According to transition-state theory on rev-vdW-DF2//r²SCAN+rVV10, the reaction MoCl5 → MoCl4* + Cl* at a full inhibitor layer of isopropanol (bound by iPrOH → C3H7O* + ½ H2; 4.0 per nm²), less one molecule per cell, on clean (110) surface of tungsten (surface cell area 1.48 nm², p = 10 Pa) (remark: not checked against measurements; from a constrained structure, not a true saddle; its electronic state is in doubt; other bonds change too; the inhibitors move aside, over an unknown barrier; with estimated vibrations) has a log10 of the rate constant of the reverse reaction in s⁻¹ at 400 °C of 11.1.